{"compound": "orthorhombic Sr2LaCu2GaO7", "space_group": "Ima2, no. 46", "system": "at a temperature of 300 K", "method": "r2SCAN meta-GGA", "median free path (heat carriers) [nm]": 13, "median speed (heat carriers) [km/s]": 2.6, "median lifetime (heat carriers) [ps]": 5.8}